DFT results

Ba2 Br1 Cl1 Cu1 O2 [#42]
functional: PBEsol+DMFT
calculated band gap: 1.66 eV

Br3 Cl1 Ge1 Rb2 [#71]
functional: PET-OMat-S (machine-learned potential)
remark: without LO-TO splitting
top zone-centre optical mode: 119 1/cm

Hf-Pd-Ag compound Hf<sub>2</sub>PdAg<sub>3</sub> [#99], Au atom occupying a Pd lattice site (AuPd), 1-in-4 replacement
functional: PBEsol
electronic density of states near the Fermi level (within about 0.4 eV): 0.406 states/eV per atom

wolframite-type gallium orthotantalate [#13]
functional: SevenNet-0+D3(BJ) (machine-learned potential)
remark: without LO-TO splitting
top zone-centre optical mode: 796 1/cm

TiZn3 [P63/mmc], (0001) surface, 4.3 Å film
functional: LDA
remark: doubtful: it includes the strain energy of another functional's geometry
γ<sub>surf</sub>: 1.62 J m⁻²

IrRh [Pmmn], (110) surface, 6.6 Å film
functional: PET-MAD-S 1.6 (machine-learned potential)
γ<sub>surf</sub>: 2.43 J m⁻²

Ni-In compound Ni<sub>2</sub>In<sub>3</sub> [#164], (11-20) slab, 4.4-Å-thick slab
functional: HSE06
remark: doubtful: the k-mesh, or the interpolation on it, may be too coarse
work function: 4.29 eV

platinum palladium boride (Pt<sub>2</sub>PdB) [#63], (1 0 0) slab, 5.1-Å-thick slab
functional: HSE06
electronic density of states near the Fermi level (within about 0.2 eV): 0.321 states/eV per atom

PH4I [P4/nmm], sheet, 2 layers
functional: r²SCAN+D4
calculated band gap: 3.66 eV

MoPt5Cu4 [P4/mmm]
functional: PET-OMAD-S (machine-learned potential)
V/N: 13.6 Å³ per atom

Mg-Nb-Co compound MgNbCo<sub>2</sub> [#123], (1 1 0) slab, 8.6-Å-thick slab
functional: HSE06
magnetization M: 0.53 μB per atom

Fe1 Ge1 Ni2 O6 [#146], Sb atom occupying a Ge lattice site (SbGe), 1-in-4 replacement
functional: r2SCAN
remark: doubtful
electronic density of states near the Fermi level (within about 0.4 eV): 0.229 states/eV per atom
degree of spin polarisation around E<sub>F</sub>: 97.69 %
net spin magnetization integrated over the cell: 33 μB
highest spin moment of any atom: 3.995 μB

Sc-Rh-Au-Cu compound Sc<sub>4</sub>Rh<sub>2</sub>AuCu [#166], (10-10) slab, 6.6-Å-thick slab
functional: HSE06
calculated band gap: 0.00 eV

Ca2MnTaO6 [P21/m], neutral Ca vacancy (site 2 of 2), 40-atom cell, from the pure elements
functional: r2SCAN
ΔE<sub>f</sub>: 6.82 eV

indium gallium phosphide (InGaP<sub>2</sub>) [#8], (0 1 0) slab, 6.0-Å-thick slab
functional: HISS
CBM depth below vacuum: 4.59 eV

Ag-Cu compound Ag<sub>3</sub>Cu [#187], (11-20) slab, 8.4-Å-thick slab
functional: HSEsol
work function: 4.13 eV

Ge1 Si7 Ti3 V1 [#3], neutral Ti vacancy (Vac<sub>Ti</sub>) (next to 10 Si), 36-atom simulation cell
functional: PBEsol
electronic density of states near the Fermi level (within about 0.4 eV): 0.416 states/eV per atom

chalcopyrite cadmium germanium diarsenide, Nb atom occupying a Cd lattice site (NbCd), 1-in-10 replacement
functional: PBEsol+DMFT
largest paramagnetic-state d-shell local moment at long times: 1.206 μB
maximum short-time (τ = 0) d-shell moment: 1.973 μB

LaPO<sub>4</sub> (lanthanum orthophosphate) [#180], neutral Cu interstitial (Cu<sub>i</sub>), 36-site supercell, all Δμ = 0 relative to the elemental phases
functional: HSE06
ΔE<sub>f</sub>: 3.06 eV

La-Ag-In compound La<sub>2</sub>AgIn<sub>3</sub> [#156]
functional: PBEsol
remark: without LO-TO splitting
top zone-centre optical mode: 157 1/cm

Ti-Al-Sn compound Ti<sub>2</sub>AlSn [#123], neutral C interstitial (C<sub>i</sub>), 32-site supercell, all Δμ = 0 relative to the elemental phases
functional: r2SCAN
ΔE<sub>f</sub>: -0.61 eV

iron chromium selenide (FeCr<sub>2</sub>Se<sub>4</sub>) [#12], (1 1 0) slab, 10.2-Å-thick slab
functional: PBEsol+SOC
electronic density of states near the Fermi level (within about 0.2 eV): 0.742 states/eV per atom
highest spin moment of any atom: 2.878 μB
highest atom-resolved orbital moment m<sub>L</sub> in absolute value: 0.143 μB

yttrium indium zirconium telluride (Y<sub>3</sub>In<sub>3</sub>ZrTe<sub>8</sub>) [#166], La atom occupying an Y lattice site (LaY), 1-in-6 replacement
functional: r2SCAN
unit-cell parameter a: 8.734 Å
c-axis lattice parameter: 24.13 Å
average nearest-neighbor distance at the 6-coordinate dopant site: 3.187 Å
atomic volume change ΔΩ/Ω<sub>0</sub>: 1.371 %

molybdenum lead oxide (MoPb<sub>3</sub>O<sub>8</sub>) [#71]
functional: r2SCAN
electronic density of states near the Fermi level (within about 0.4 eV): 0.216 states/eV per atom